r2SCAN run on amorphous InGaZnO4 quenched at 270 K/ps, O atom (bonded to 2 Ga and 1 Zn; 2.97 Å from the defect) at an O vacancy holding two H (charge +2; as one H on metal and a hydroxyl; the missing O was bonded to 2 In and 2 Ga; nearest metals Ga at 1.8 Å, In at 2.0 Å, Ga at 2.4 Å, In at 2.6 Å and In at 3.7 Å) (remark: such values missed their lab check; a learned potential made the glass) finished: NQCC C_Q for ¹⁷O = 5.08 MHz, η (EFG) = 0.84